Computed values

Within CCSD(T)//ωB97X-D3(BJ), the gas-phase dissociative electron attachment e⁻ + GeCl2(NHMe2) → GeCl(NHMe2)⁻ (as loosely held pieces) + Cl (remark: not checked against measurements) is found to have a thermodynamic threshold energy at 0 K of 3.59 eV.

the gas-phase dissociative electron attachment e⁻ + Mo(NtBu)Me → Mo(NtBu)⁻ + CH3 was studied in CCSD(T)//ωB97X-D3(BJ) (remark: not checked against measurements; some of this molecule's thresholds have a large triples correction), where its thermodynamic threshold energy at 0 K equals 1.98 eV.

the isopropyl-cation-forming dissociative ionization of gas-phase Sc(iPr)Cl2, e⁻ + Sc(iPr)Cl2 → ScCl2 + [CH(CH3)2]⁺ + 2 e⁻ was studied in B2GP-PLYP-D3(BJ)//ωB97X-D3(BJ) (remark: not checked against measurements), where its thermodynamic threshold energy at 0 K equals 10.17 eV.

the gas-phase dissociative ionization e⁻ + SiCl2(NHtBu) → SiCl(NHtBu)⁺ + Cl + 2 e⁻ was studied in CCSD(T)//ωB97X-D3(BJ) (remark: not checked against measurements), where its thermodynamic threshold energy at 0 K equals 11.12 eV.

the gas-phase dissociative ionization e⁻ + SH(NMe2) → SH + NMe2⁺ (rearranged) + 2 e⁻ was studied in ωB97M-V//ωB97X-D3(BJ) (remark: not checked against measurements), where its thermodynamic threshold energy at 0 K equals 8.29 eV.

Within r2SCAN-D4//ωB97X-D3(BJ), the gas-phase dissociative ionization e⁻ + Co(CO)2(NO)(SMe2) → Co(CO)2(SMe2)⁺ + NO + 2 e⁻ (remark: not checked against measurements) is found to have a thermodynamic threshold energy at 0 K of 9.14 eV.

the Cl⁻/NbCl5(py) DEA channel (gas phase, NbCl4(py) as the neutral fragment) (py: pyridine) was studied in PBE0-D3(BJ)//ωB97X-D3(BJ) (remark: not checked against measurements), where its thermodynamic threshold energy at 0 K equals -0.58 eV.

the gas-phase dissociative electron attachment e⁻ + MoCl5(thf) → MoCl4(thf)⁻ + Cl (thf: tetrahydrofuran) was studied in B2GP-PLYP-D3(BJ)//ωB97X-D3(BJ) (remark: not checked against measurements), where its thermodynamic threshold energy at 0 K equals -0.48 eV.

the gas-phase dissociative ionization e⁻ + AlMe2(SMe) → AlMe2 + SMe⁺ (rearranged) + 2 e⁻ was studied in r2SCAN-D4//ωB97X-D3(BJ) (remark: not checked against measurements), where its thermodynamic threshold energy at 0 K equals 11.77 eV.

the process e⁻ + Fe(C6H6)(C4H6) → Fe(C4H6)⁻ + C6H6 (DEA, gas phase) (ligand: butadiene) was studied in r2SCAN-D4//ωB97X-D3(BJ) (remark: not checked against measurements; the double hybrid and the other functionals disagree; a ground state's spin is unsure), where its thermodynamic threshold energy at 0 K equals 1.82 eV.

Within PBE0-D3(BJ)//ωB97X-D3(BJ), the gas-phase dissociative ionization e⁻ + MgCp(NEt2) → MgCp + NEt2⁺ (rearranged) + 2 e⁻ (remark: not checked against measurements) is found to have a thermodynamic threshold energy at 0 K of 8.00 eV.

the gas-phase ion-pair formation e⁻ + BMe2(dmae) → BMe(dmae)⁺ + CH3⁻ + e⁻ (dmae: 2-dimethylaminoethoxo) was studied in CCSD(T)//ωB97X-D3(BJ) (remark: not checked against measurements), where its thermodynamic threshold energy at 0 K equals 7.79 eV.

Within B2GP-PLYP-D3(BJ)//ωB97X-D3(BJ), the gas-phase dissociative ionization e⁻ + ZnMe(SMe) → ZnMe + SMe⁺ (rearranged) + 2 e⁻ (remark: not checked against measurements) is found to have a thermodynamic threshold energy at 0 K of 11.26 eV.

Within CCSD(T)//ωB97X-D3(BJ), the gas-phase dissociative electron attachment e⁻ + SnCl2(OiPr) → SnCl2⁻ + OiPr (remark: not checked against measurements) is found to have a thermodynamic threshold energy at 0 K of -0.10 eV.

Within CCSD(T)//ωB97X-D3(BJ), the gas-phase reaction e + Mo(SiH3)F5 → SiH3⁺ + MoF5 + 2e (remark: not checked against measurements; some of this molecule's thresholds have a large triples correction) is found to have a thermodynamic threshold energy at 0 K of 9.10 eV.

the gas-phase dissociative ionization e⁻ + NbPhCl4 → NbCl4 + Ph⁺ + 2 e⁻ was studied in r2SCAN-D4//ωB97X-D3(BJ) (remark: not checked against measurements), where its thermodynamic threshold energy at 0 K equals 10.33 eV.

the gas-phase ion-pair formation e⁻ + Nb(NtBu)Br → Nb(NtBu)⁺ + Br⁻ + e⁻ was studied in CCSD(T)//ωB97X-D3(BJ) (remark: not checked against measurements; some of this molecule's thresholds have a large triples correction), where its thermodynamic threshold energy at 0 K equals 7.34 eV.

the gas-phase dissociative electron attachment e⁻ + V(NtBu)Cl3 → V(NtBu)Cl2⁻ + Cl was studied in PBE0-D3(BJ)//ωB97X-D3(BJ) (remark: not checked against measurements), where its thermodynamic threshold energy at 0 K equals 1.15 eV.

Within ωB97M-V//ωB97X-D3(BJ), the gas-phase dissociative electron attachment e⁻ + Hf(vinyl)(NMe2)3 → Hf(vinyl)(NMe2)2 + NMe2⁻ (remark: not checked against measurements) is found to have a thermodynamic threshold energy at 0 K of 3.74 eV.

the gas-phase dissociative electron attachment e⁻ + ZrCpF2 → ZrCpF + F⁻ was studied in CCSD(T)//ωB97X-D3(BJ) (remark: not checked against measurements), where its thermodynamic threshold energy at 0 K equals 3.39 eV.

the gas-phase dissociative ionization e⁻ + W(C2Me2)(CO)5 → W(C2Me2)(CO)4 + CO⁺ + 2 e⁻ (C2Me2: 2-butyne) was studied in B2GP-PLYP-D3(BJ)//ωB97X-D3(BJ) (remark: not checked against measurements), where its thermodynamic threshold energy at 0 K equals 14.94 eV.

Within CCSD(T)//ωB97X-D3(BJ), the gas-phase dissociative electron attachment e⁻ + Sb(NMe2)3 → Sb(NMe2)2 + NMe2⁻ (remark: not checked against measurements) is found to have a thermodynamic threshold energy at 0 K of 1.92 eV.

Within CCSD(T)//ωB97X-D3(BJ), the gas-phase dissociative ionization e⁻ + CoCl2(NCMe) → CoCl(NCMe) + Cl⁺ + 2 e⁻ (NCMe: acetonitrile) (remark: not checked against measurements) is found to have a thermodynamic threshold energy at 0 K of 16.41 eV.

the gas-phase dissociative electron attachment e⁻ + SiMe2F(NHSiMe3) → SiMe2(NHSiMe3) + F⁻ was studied in CCSD(T)//ωB97X-D3(BJ) (remark: not checked against measurements), where its thermodynamic threshold energy at 0 K equals 3.63 eV.